With r2SCAN, we obtain for Li₂YSbS₄ (C2) a mass density of 3.54 g/cm3, an energy above the convex hull of competing phases of 10 meV/atom and a cohesive energy of 4.14 eV atom⁻¹.